DFT results

As measured, AgAlS2 (chalcopyrite, I-42d) has a refractive index of 2.3. We ran LAK on AgAlS₂ in R3m and found that its threshold energy for strong absorption (10 per micrometer) is 3.300 eV, its R(589 nm) is 20.99 %, its optical constant n at 589 nm is 2.691, its imaginary refractive index (589 nm) is 0.000, its optical constant n at 193 nm is 2.938 and its imaginary refractive index (193 nm) is 1.455.

We ran PBEsol on In₂F₃ in C2/m and found that its threshold energy for strong absorption (10 per micrometer) is 2.257 eV, its R(589 nm) is 20.84 %, its optical constant n at 589 nm is 2.625, its imaginary refractive index (589 nm) is 0.351, its optical constant n at 193 nm is 1.241 and its imaginary refractive index (193 nm) is 0.778.

Measurements on TeO2 (phase not stated) find a refractive index of 2.26 (at 633 nm, circularly polarised light). When γ-TeO₂ in P2₁2₁2₁ is calculated with HSE06, the threshold energy for strong absorption (10 per micrometer) is 4.692 eV, the R(589 nm) is 11.66 %, the optical constant n at 589 nm is 2.037, the imaginary refractive index (589 nm) is 0.000, the optical constant n at 193 nm is 2.152 and the imaginary refractive index (193 nm) is 0.956.

When unstrained CuAlS2 (chalcopyrite, I-42d) is measured, the refractive index is 2.4. We ran PBEsol on chalcopyrite CuAlS₂ (+2% biaxial strain in the (110) plane, other dimensions held) and found that its threshold energy for strong absorption (10 per micrometer) is 2.828 eV, its R(589 nm) is 24.93 %, its optical constant n at 589 nm is 2.990, its imaginary refractive index (589 nm) is 0.116, its optical constant n at 193 nm is 2.902 and its imaginary refractive index (193 nm) is 2.009.

We ran MGGAC on Mg₅HgS₄Se₂ in P3m1 (-1.5% biaxial strain in the (11-20) plane) and found that its threshold energy for strong absorption (10 per micrometer) is 4.278 eV, its R(589 nm) is 13.82 %, its optical constant n at 589 nm is 2.183, its imaginary refractive index (589 nm) is 0.001, its optical constant n at 193 nm is 2.891 and its imaginary refractive index (193 nm) is 0.826.

When Mg₂PbZnTe₄ in Pm (+1% uniaxial strain along [100]) is calculated with PBEsol, the threshold energy for strong absorption (10 per micrometer) is 1.877 eV, the R(589 nm) is 37.88 %, the optical constant n at 589 nm is 4.007, the imaginary refractive index (589 nm) is 0.855, the optical constant n at 193 nm is 1.151 and the imaginary refractive index (193 nm) is 2.162.

When In₃Al₂Sb₃As₂ in Cm is calculated with PBEsol, the threshold energy for strong absorption (10 per micrometer) is 1.562 eV, the R(589 nm) is 42.67 %, the optical constant n at 589 nm is 4.199, the imaginary refractive index (589 nm) is 1.505, the optical constant n at 193 nm is 0.793 and the imaginary refractive index (193 nm) is 2.152.

When PbSnO₃ in R3c is calculated with PBEsol, the threshold energy for strong absorption (10 per micrometer) is 3.157 eV, the R(589 nm) is 21.52 %, the optical constant n at 589 nm is 2.731, the imaginary refractive index (589 nm) is 0.000 and the imaginary refractive index (193 nm) is 1.871.

We ran r2SCAN on CaZrPb₂O₆ in F-43m and found that its threshold energy for strong absorption (10 per micrometer) is 3.966 eV, its R(589 nm) is 16.90 %, its optical constant n at 589 nm is 2.396, its imaginary refractive index (589 nm) is 0.000, its optical constant n at 193 nm is 2.192 and its imaginary refractive index (193 nm) is 1.385.

We ran HSE06 on MgAg₂F₈ in I422 and found that its threshold energy for strong absorption (10 per micrometer) is 3.774 eV, its optical constant n at 589 nm is 1.757, its optical constant n at 193 nm is 1.131 and its imaginary refractive index (193 nm) is 1.302.

Experiment gives MgSiO3 (enstatite) a refractive index of 1.65 (approximate average index). When MgSiO₃ post-perovskite in Cmcm is calculated with LC-ωPBE, the threshold energy for strong absorption (10 per micrometer) is 13.79 eV, the R(589 nm) is 4.546 %, the optical constant n at 589 nm is 1.542, the imaginary refractive index (589 nm) is 0.000, the optical constant n at 193 nm is 1.582 and the imaginary refractive index (193 nm) is 0.000.

When InGa₄AlN₆ in P3 is calculated with r2SCAN, the threshold energy for strong absorption (10 per micrometer) is 3.767 eV, the R(589 nm) is 18.34 %, the optical constant n at 589 nm is 2.498, the imaginary refractive index (589 nm) is 0.004, the optical constant n at 193 nm is 2.701 and the imaginary refractive index (193 nm) is 1.130.

When Ba₂ZrPbO₆ in C2/m is calculated with r2SCAN, the threshold energy for strong absorption (10 per micrometer) is 3.554 eV, the R(589 nm) is 15.14 %, the optical constant n at 589 nm is 2.274, the imaginary refractive index (589 nm) is 0.000, the optical constant n at 193 nm is 2.674 and the imaginary refractive index (193 nm) is 1.336.

When In3GaAl2Sb5P in Cm is calculated with HSE06, the threshold energy for strong absorption (10 per micrometer) is 1.944 eV, the R(589 nm) is 38.91 %, the optical constant n at 589 nm is 4.194, the imaginary refractive index (589 nm) is 0.696, the optical constant n at 193 nm is 0.935 and the imaginary refractive index (193 nm) is 2.445.

We ran r2SCAN on In3PAsSb in Pm (-2.4% uniaxial strain along [100]) and found that its threshold energy for strong absorption (10 per micrometer) is 1.757 eV, its R(589 nm) is 38.28 %, its optical constant n at 589 nm is 3.986, its optical constant n at 193 nm is 1.066 and its imaginary refractive index (193 nm) is 2.354.

We ran B3PW91 on ordered Sn₀.₇₅Ge₀.₂₅O₂ in Immm and found that its threshold energy for strong absorption (10 per micrometer) is 5.186 eV, its R(589 nm) is 9.775 %, its optical constant n at 589 nm is 1.910, its imaginary refractive index (589 nm) is 0.000, its optical constant n at 193 nm is 2.102 and its imaginary refractive index (193 nm) is 0.291.